- ordered Mg<sub>0.5</sub>Cd<sub>0.5</sub>Se (I-42d, tetragonal), temperature: 300: DFT (r2SCAN) lattice thermal conductivity along [001] at room temperature obtained by solving the BTE with r2SCAN force constants 5.79 W/m-K
- kesterite-type ZnCu<sub>2</sub>GeS<sub>4</sub>, temperature: 300: DFT (r2SCAN) lattice thermal conductivity along [001] at room temperature obtained by solving the BTE with r2SCAN force constants 8.23 W/m-K
- Ga5As3Te3 (Cm), temperature: 300: r²SCAN+rVV10 lattice thermal conductivity along [001] at room temperature obtained by solving the BTE with r2SCAN force constants 8.68 W/m-K
- Zn<sub>2</sub>CdMg<sub>2</sub>Te<sub>5</sub> (C2, monoclinic), temperature: 300: DFT (r2SCAN) lattice thermal conductivity along [001] at room temperature obtained by solving the BTE with r2SCAN force constants 6.61 W/m-K, κ<sub>L</sub>(isotopically pure)/κ<sub>L</sub>(natural) − 1 (r2SCAN, 300 K) 2.11 %
- ZnCuAgSiTe<sub>4</sub> (I-4, tetragonal), temperature: 300: DFT (r2SCAN) lattice thermal conductivity along [001] at room temperature obtained by solving the BTE with r2SCAN force constants 2.99 W/m-K
- Al<sub>3</sub>AsSe<sub>3</sub> (Cm, monoclinic), temperature: 300, grain: 1: DFT (r2SCAN) lattice thermal conductivity along [001] at room temperature obtained by solving the BTE with r2SCAN force constants 8.23 W/m-K
- InZn<sub>2</sub>AgTe<sub>4</sub> (I-4, tetragonal), temperature: 300: r²SCAN+rVV10 lattice thermal conductivity along [001] at room temperature obtained by solving the BTE with r2SCAN force constants 3.50 W/m-K
- AgCuCdSnS4 (I-4), temperature: 300: DFT (r2SCAN) lattice thermal conductivity along [001] at room temperature obtained by solving the BTE with r2SCAN force constants 1.90 W/m-K
- Li2ZnSnSe4 (I-4), temperature: 300: r²SCAN+rVV10 lattice thermal conductivity along [001] at room temperature obtained by solving the BTE with r2SCAN force constants 8.06 W/m-K
- Cd<sub>2</sub>MgSe<sub>3</sub> (Cmc2<sub>1</sub>, orthorhombic), temperature: 300: r²SCAN+rVV10 lattice thermal conductivity along [001] at room temperature obtained by solving the BTE with r2SCAN force constants 4.16 W/m-K
- BeZn<sub>3</sub>Te<sub>4</sub> (I-42m, tetragonal), temperature: 300: r²SCAN+rVV10 lattice thermal conductivity along [001] at room temperature obtained by solving the BTE with r2SCAN force constants 15.20 W/m-K
- GaY<sub>3</sub>O<sub>6</sub> (Cmc2<sub>1</sub>, orthorhombic), temperature: 300, grain: 1: DFT (r2SCAN) lattice thermal conductivity along [001] at room temperature obtained by solving the BTE with r2SCAN force constants 7.20 W/m-K